Computed values

Q: What does r2SCAN give for Rh₅AgSn₂ (No. 123)?
A: The bulk modulus is 195 GPa.

Q: What does r2SCAN give for Sr₂InRuO₆ (No. 148)?
A: The largest atomic moment is 1.59 μB, the magnetisation is 0.00 T and the lead of parallel spins over the best other order is -18 meV per magnetic atom.

Q: What does r2SCAN give for Nb₂GeB₂ (No. 59)?
A: The density is 7.70 g/cm³, the energy above competing phases is 80 meV/atom, the cohesive energy is 6.43 eV/atom and the states at Fermi level is 0.22 per eV per atom.

Task: estimate the r2SCAN result for Ni₈Al₇Sn₂ (No. 164).
Answer: net moment 0.00 μB/atom

Q: What does r2SCAN give for KTaN₂ (No. 61)?
A: The energy of formation is -1.12 eV/atom.

Task: estimate the r2SCAN result for Cu₉Hg₄Be₃Ge₄Te₂₀ (No. 82).
Answer: net moment 0.00 μB/atom

Q: What does r2SCAN give for Fe₆CoAu₂ (110) (No. 139) (slab: large)?
A: The adsorption energy of F by r2SCAN is -1.24 eV.

Task: estimate the r2SCAN result for TiSiO4 (F-43m).
Answer: density 1.89 g/cm³, energy above competing phases 85 meV/atom and cohesive energy 6.54 eV/atom

Task: estimate the r2SCAN result for LaY(BO₃)₂ (101̄4) (No. 148).
Answer: surface energy 0.80 J/m2

Task: estimate the r2SCAN+rVV10 result for the (100) surface of VO2F (P21/c).
Answer: surface energy 0.25 J/m2

Q: What does r2SCAN+U+rVV10 give for Ca₇MnTaW₇O₃₂ (No. 1)?
A: The shear modulus is 30 GPa and the Young's modulus is 79 GPa.

Q: What does r2SCAN+rVV10 give for Sr₃BSbN₂ (No. 62)?
A: The energy of formation is -1.27 eV/atom.